With r2SCAN, we obtain for the Ta–N complex (Ta$_{Hf}$–N$_{O}$) in monoclinic hafnium oxide in P2$_1$/c (remark: the host may rearrange around N_O–Ta_Hf(+5)) an E(5+/3+) - E$_{VBM}$ of 0.12 eV.

Calculations on a (100)-oriented surface of SrBr$_2$·H$_2$O in Pnma (outermost layer Br, subsurface BrH) with r2SCAN yield a γ$_{surf}$ of 0.12 J/m².

With PBE0, we obtain for B on Be's site next to a vacancy of O in wurtzite BeO in P63mc (remark: B_Be–v_O(-5) can rearrange into a lower defect; B_Be–v_O(-5) is lower with its parts further apart; some electrons of B_Be–v_O(-5) may be the host's own; B_Be–v_O(-5) may not be converged; B_Be–v_O can rearrange into a lower defect) an E$_{bind}$ for (B$_{Be}$-V$_{O}$)′′′′′ from B$_{Be}$′′′ + V$_{O}$′′ (positive = bound) of 0.56 eV.

With r2SCAN, we obtain for the (11-20) surface of LuCuO2 in R-3m (ending in LuCuO2 over LuCuO2, from the bulk band edges) an ionization potential (IP) of 4.29 eV.

Calculations on TiSe$_2$ (titanium diselenide) in P$\bar{3}$m1 with r²SCAN+rVV10 yield a monolayer thickness between outermost atomic centers of 3.04 angstrom, a layer strain upon isolation from the bulk of 0.0 %, a bulk interlayer spacing of 6.08 angstrom and a shortest interatomic distance between layers of 3.66 angstrom.

With r²SCAN+rVV10 with HSE06 band edges, we obtain for Te on Hg's site in MgHgTe2 in I-42d (in the growth that favours it most) (remark: further charges may be stable) a formation energy E$_f$ of the defect with charge +2 for a Fermi level at the top of the valence band of 0.71 eV, a formation energy E$_f$ of the defect with charge +1 for a Fermi level at the top of the valence band of 1.00 eV, a formation energy E$_f$ of the defect with charge 0 for a Fermi level at the top of the valence band of 1.53 eV, a formation energy E$_f$ of the defect with charge -1 for a Fermi level at the top of the valence band of 2.86 eV and a formation energy E$_f$ of the defect with charge -2 for a Fermi level at the top of the valence band of 4.00 eV.

Calculations on a substitutional Cr impurity at the Mg site in Mg$_4$TiN$_4$ in P$\bar{1}$ (Wyck. 2i, x/a = 0.25, y/b = 0.74, z/c = 0.5) with HSE06 yield an E(2+/+) - E$_{VBM}$ of 1.02 eV, an E$_{CBM}$ - E(2+/+) of 1.76 eV, an E(+/0) - E$_{VBM}$ of 2.11 eV and an E$_{CBM}$ - E(+/0) of 0.67 eV.

With HSE06, we obtain for the vacancy–Nb complex (V$_{O}$–Nb$_{Ti}$) in rutile (titanium dioxide) (remark: sensitive to the host's soft mode; Nb_Ti–v_O(+3) may not be converged) an E$_{bind}$ for (Nb$_{Ti}$-V$_{O}$)$^{•••}$ from Nb$_{Ti}^{•}$ + V$_{O}^{••}$ (positive = bound) of -0.22 eV.

With r²SCAN with HSE06 band edges, we obtain for a substitutional Sb impurity at the Sn site in Nb$_2$NiRuSn$_2$ in I$\bar{4}$2d (remark: further charges may be stable) an E(+/0) - E$_{VBM}$ of 0.56 eV and an E$_{CBM}$ - E(+/0) of 0.01 eV.

Calculations on a (100)-oriented surface of LaZnIn$_5$ in P4/mmm (outermost layer 3 In, subsurface LaZnIn$_2$) with r2SCAN yield a vacuum work function of 4.17 eV.

Calculations on Sb vacancy in ScSbTe3 in Pnma with HSE06 yield an E(+/-) - E$_{VBM}$ of 0.28 eV, an E$_{CBM}$ - E(+/-) of 0.87 eV, an E(-/3-) - E$_{VBM}$ of 0.68 eV and an E$_{CBM}$ - E(-/3-) of 0.47 eV.

With r2SCAN, we obtain for a (110)-oriented surface of Heusler ThAu$_2$In (outermost layer ThAu$_2$In, subsurface ThAu$_2$In) a vacuum work function of 3.97 eV.